formula	space group	system	method	result	experiment
Zr₂TiN₃	#71	-	DFT (r2SCAN)	ρ_calc 6.68 g/cm^3; E_compound − E_competing phases 63 meV per atom; E_coh 6.96 eV atom⁻¹; total DOS at the Fermi energy 0.38 per eV per atom	-
TiSnO₄	#65	neutral O vacancy (V_O)	r²SCAN with the RPA's correction	RPA-corrected oxygen vacancy formation energy 4.50 eV	-
FeCo4Ni7	P4/mmm	-	DFT (r2SCAN)	mean E_vac for a set of vacancies 1.59 eV	-
Zr₄Os₂N	#227	(311) surface plane	DFT (r2SCAN)	surface formation energy 2.4 J/m²	-
K2TaNiSe4	C2/c	neutral Ta vacancy, Ta-rich	r²SCAN+rVV10	energy of formation 3.9 eV	-
Hf3Ta2Ge3	P63/mcm	(10-12) surface	DFT-PBEsol	electron work function 4.2 eV	-
Sr₅Ag₂O₈	#139	-	DFT (r2SCAN)	ρ_calc 5.78 g/cm^3; E_compound − E_competing phases -12 meV per atom; E_coh 4.62 eV atom⁻¹	-
ordered ErGa₀.₅Al₁.₅	#166	(11-23) surface plane	DFT (r2SCAN)	surface formation energy 1.4 J/m²	-
Ba₃AlSb₃	#64	-	the study of doping limits (r²SCAN+rVV10, against HSE06's band edges)	n-type doping limit below the CBM -0.183 eV; lowest Fermi level attainable by p-type doping, referenced to the VBM -0.07 eV	-
Al₃₁TaO₄₈	#146	-	DFT (r2SCAN)	compression modulus 253 GPa	-
palladium pyrophosphate	#15	(100) surface plane	DFT (r2SCAN)	surface formation energy 0.7 J/m²	-
SnGe₂O₆	#15	O self-interstitial (Oᵢ)	the study of a defect (r²SCAN, against HSE06's band edges)	defect formation energy (DFE) with E_F at the center of the band gap, under defect-favoring growth conditions 3.05 eV; interstitial formation energy at mid-gap (elemental reference) 1.95 eV	-
Ti₄AgIn	#65	(131) surface plane, slab: large	DFT (r2SCAN)	fluorine adsorption energy calculated with the r²SCAN functional -2.944 eV	-
LuCuO₃	#62	-	r²SCAN+U	shear modulus 70 GPa; elastic modulus (E) 183 GPa	-
silicon arsenide	#194	-	DFT (r2SCAN)	volume 24 Å³/atom	-
orthorhombic calcium fluoride	-	-	DFT (r2SCAN)	ρ_calc 3.52 g/cm^3; E_compound − E_competing phases 35 meV per atom; E_coh 5.49 eV atom⁻¹	CaF2 (Fm-3m): cohesive energy 1549 kJ/mol (atomization energy of the solid, per formula unit); CaF2 (fluorite, Fm-3m): density 3.181 g/cm³ (293 K, X-ray density)
ScSe3	P21/m	-	vdW-DF-cx	ρ_calc 5.17 g/cm^3; E_compound − E_competing phases 104 meV per atom; total DOS at the Fermi energy 0.46 per eV per atom	-
Ni₆AlGe	#123	-	DFT (r2SCAN)	ρ_calc 8.53 g/cm^3; E_compound − E_competing phases 0 meV per atom; E_coh 4.76 eV atom⁻¹; total DOS at the Fermi energy 0.65 per eV per atom	-
Sc₄TiCo₅	#123	-	r²SCAN+rVV10	formation energy -0.3 eV atom⁻¹	-
CdIn₂SnO₆	#146	-	hybrid DFT (HSE06)	theoretical minimum direct band gap 2.62 eV	-
ScNiZn	#63	(001) surface plane, spin-restricted	r²SCAN+rVV10	surface formation energy 1.9 J/m²	-
CaNi₄Zn	#65	interstitial B (Bᵢ)	DFT (r2SCAN)	binding energy (BE) of one additional B atom -0.04 eV; relaxation volume of one B interstitial 11.1 Å³; change in total cell magnetisation on addition of one boron atom 0.38 μ_B	-
wurtzite-stannite copper cadmium germanium sulfide	-	-	r²SCAN+rVV10	ρ_calc 4.68 g/cm^3; E_compound − E_competing phases -4 meV per atom; E_coh 3.75 eV atom⁻¹	density 4.6067 g/cm³ (orthorhombic, from X-ray cell)
ordered VW₀.₅Mo₀.₅	#225	(221) surface plane	DFT (r2SCAN)	electron work function 4.2 eV	-